DFT results

When CdMg4S5 (I-4, no. 82) is calculated with an optimally tuned hybrid (PBE-based), the SR exact-exchange weight from optimal tuning is 36.4 % and the position variance ⟨r²⟩ − ⟨r⟩² of the tuning Wannier function is 2.36 Å².
When GaZn2CuTe4 (I-4, no. 82) is calculated with an optimally tuned hybrid (PBE-based), the SR exact-exchange weight from optimal tuning is 29.5 % and the position variance ⟨r²⟩ − ⟨r⟩² of the tuning Wannier function is 7.99 Å².
When Ge2SeS3 (P4_2/nmc, no. 137) is calculated with an optimally tuned hybrid (PBE-based), the SR exact-exchange weight from optimal tuning is 31.2 % and the position variance ⟨r²⟩ − ⟨r⟩² of the tuning Wannier function is 2.28 Å².
We ran an optimally tuned hybrid (PBE-based) on RuTeSe (P2_13, no. 198) and found that its SR exact-exchange weight from optimal tuning is 4.7 % and its position variance ⟨r²⟩ − ⟨r⟩² of the tuning Wannier function is 2.17 Å².
When CuMg4V3O12 (I-42d) is calculated with an optimally tuned hybrid (PBE-based), the SR exact-exchange weight from optimal tuning is 35.3 % and the position variance ⟨r²⟩ − ⟨r⟩² of the tuning Wannier function is 1.39 Å².
We ran an optimally tuned hybrid (PBE-based) on Mg3SiTe (R-3m, no. 166) and found that its SR exact-exchange weight from optimal tuning is 19.8 % and its position variance ⟨r²⟩ − ⟨r⟩² of the tuning Wannier function is 4.24 Å².
We ran an optimally tuned hybrid (PBE-based) on NaTeOF5 (P1, no. 1) and found that its SR exact-exchange weight from optimal tuning is 32.4 % and its position variance ⟨r²⟩ − ⟨r⟩² of the tuning Wannier function is 1.54 Å².
When Rb6BaCa4Zr3O14 (C2) is calculated with an optimally tuned hybrid (PBE-based), the SR exact-exchange weight from optimal tuning is 26.6 % and the position variance ⟨r²⟩ − ⟨r⟩² of the tuning Wannier function is 1.27 Å².
When K3BiSe3 (P213) is calculated with an optimally tuned hybrid (PBE-based), the SR exact-exchange weight from optimal tuning is 33.1 % and the position variance ⟨r²⟩ − ⟨r⟩² of the tuning Wannier function is 2.35 Å².
We ran an optimally tuned hybrid (PBE-based) on Cd3Hg2SeS4 (I-4m2, no. 119) and found that its SR exact-exchange weight from optimal tuning is 33.0 % and its position variance ⟨r²⟩ − ⟨r⟩² of the tuning Wannier function is 2.71 Å².
We ran an optimally tuned hybrid (PBE-based) on ZnLi4Ge2Te3S4 (C2, no. 5) and found that its SR exact-exchange weight from optimal tuning is 33.9 % and its position variance ⟨r²⟩ − ⟨r⟩² of the tuning Wannier function is 2.91 Å².
When InAgTlLiSe4 (I-4, no. 82) is calculated with an optimally tuned hybrid (PBE-based), the SR exact-exchange weight from optimal tuning is 29.7 % and the position variance ⟨r²⟩ − ⟨r⟩² of the tuning Wannier function is 2.42 Å².